Computed values

tetragonal BeMg₄S₅ (space group I4̄m2, no. 119) by r2SCAN+rVV10 -> formation energy -1.6 eV atom⁻¹
MgHg2ZnS4 (space group R3m) by optB88-vdW -> volume 24 Å3/atom
hexagonal YNiGe (space group P6₃/mmc, no. 194) by LDA (remark: doubtful: it includes the strain energy of another functional's geometry) -> formation energy -0.8 eV atom⁻¹
NiAs-type NbS by r2SCAN -> unit cell dimension a 3.297 Å, c 6.632 Å, theoretical density 6.649 g cm⁻³, average distance from each atom to its closest neighbor 2.524 Å; vs experiment: a = 3.32, c = 6.46 Å (NiAs type)
trigonal ordered ZrS₁.₅Te₀.₅ (space group P3m1, no. 156) by r2SCAN (remark: doubtful: it includes the strain energy of another functional's geometry) -> formation energy -1.6 eV atom⁻¹
cubic Sr₂AuSb (space group Fm3̄m, no. 225) by PET-OMAD-S (machine-learned potential) -> GH 24.11 GPa, Young's modulus (Voigt–Reuss–Hill average) 60.63 GPa, elastic constant C11 85.12 GPa, elastic constant C12 19.97 GPa, elastic constant C44 19.68 GPa, VRH Poisson's ratio 0.258
tetragonal Na₂LiInI₄ (space group I4/mmm, no. 139) by HISS+SOC -> elastic constant C13 8.54 GPa, elastic constant C33 39.85 GPa, elastic constant C44 6.39 GPa, VRH Poisson's ratio 0.286, longitudinal wave speed cL in a polycrystal 2.639 km s⁻¹, transverse acoustic velocity vT in polycrystalline form 1.444 km s⁻¹
trigonal CoIr₂ (space group P3̄m1, no. 164) by r2SCAN -> unit cell dimension a 2.674 Å, c 6.419 Å, theoretical density 18.52 g cm⁻³, average distance from each atom to its closest neighbor 2.587 Å, average distance from Co to its 12 nearest neighbors 2.631 Å
monoclinic Mn₃FeAu₂C₂ (space group Pm, no. 6) by PBEsol -> formation energy 0.0 eV atom⁻¹
HfTa2W3C6 (space group P4mm), on the lattice of HfTa2Nb3C6 by LDA -> N(E) within ~0.4 eV of EF 0.424 states/eV per atom
tetragonal Cs₂AlBr₅ (space group P4/mmm, no. 123) by PBEsol -> formation energy -1.6 eV atom⁻¹
trigonal La₃AlS₆ (space group P3m1, no. 156) by PBEsol (remark: doubtful) -> ⟨ε∞⟩ 9.151, long-wavelength refractive index n∞ averaged over polarisation directions 3.025
B2 NiMn (space group Pm3̄m, no. 221), +3% uniaxial strain along [111] by HSE06 -> calculated VBM–CBM gap 0.0 eV; vs experiment: unstrained NiMn (L1_0, P4/mmm): band gap = 0 eV (a metal, no gap)
tetragonal Pd₅AgTe (space group P4/mmm, no. 123) by PBEsol -> intrinsic resistivity at 300 K 9 uOhm cm
Zn5S3Te2 (space group I-4m2) by Stillinger-Weber (force field) -> B0 86 GPa
Ca4AuCu (space group I422) by r2SCAN -> frequency of the lowest Γ-point optical mode (negative values denote imaginary frequencies) -41.35 cm-1